Q: What does r2SCAN+rVV10 shifted to the HSE06 gap give for Cs2CuCmBr6 (space group Fm-3m)?
A: The onset of direct absorption at 10 per μm is 4.47 eV, the direct absorption at 589 nm is 0.00 per μm and the efficiency of an ideal solar cell 0.5 μm thick by direct absorption is 0.0 %.

Q: What does r2SCAN+U shifted to the HSE06 gap give for Ba₂CoNpO₆ (space group Fm3̄m)?
A: The onset of direct absorption at 10 per μm is 3.47 eV, the direct absorption at 589 nm is 0.00 per μm and the efficiency of an ideal solar cell 0.5 μm thick by direct absorption is 1.6 %.

Q: What does r2SCAN+U shifted to the HSE06 gap give for Ti₂V₄O₉ (space group P3̄c1)?
A: The onset of direct absorption at 10 per μm is 1.72 eV and the efficiency of an ideal solar cell 0.5 μm thick by direct absorption is 29.9 %.

Q: What does r2SCAN shifted to the HSE06 gap give for AgAuBr₂F₃ (space group P1̄)?
A: The onset of direct absorption at 10 per μm is 1.55 eV and the efficiency of an ideal solar cell 0.5 μm thick by direct absorption is 29.9 %.

Q: What does r2SCAN+U shifted to the HSE06 gap give for SrNi3Ti4O12 (space group Im-3)?
A: The onset of direct absorption at 10 per μm is 3.84 eV, the direct absorption at 589 nm is 0.00 per μm and the efficiency of an ideal solar cell 0.5 μm thick by direct absorption is 2.4 %.

Task: estimate the r2SCAN shifted to the HSE06 gap result for Zn3BeS4 (space group P-43m).
Answer: onset of direct absorption at 10 per μm 4.98 eV, direct absorption at 589 nm 0.00 per μm and efficiency of an ideal solar cell 0.5 μm thick by direct absorption 0.0 %

Task: estimate the r2SCAN+U shifted to the HSE06 gap result for La₂CoScO₆ (space group Fm3̄m).
Answer: onset of direct absorption at 10 per μm 5.07 eV, direct absorption at 589 nm 0.00 per μm and efficiency of an ideal solar cell 0.5 μm thick by direct absorption 0.0 %

Q: What does r2SCAN+rVV10 shifted to the HSE06 gap give for K₃BiSe₃ (space group P2₁3)?
A: The onset of direct absorption at 10 per μm is 2.97 eV, the direct absorption at 589 nm is 0.00 per μm and the efficiency of an ideal solar cell 0.5 μm thick by direct absorption is 6.0 %.